{"compound": "(010) SnMgPAs surface", "space_group": "Cc", "system": "8.5 Å thick film", "method": "optPBE-vdW", "electron affinity [eV]": 4.4}